DFT results

| compound | space group | system | theory | calculated smallest direct gap [eV] |
|---|---|---|---|---|
| ordered Ge1.5Si1.5N4 | Pm, No. 6 | +1.5% biaxial strain in the (001) plane | HSE06@PBE | 4.801 |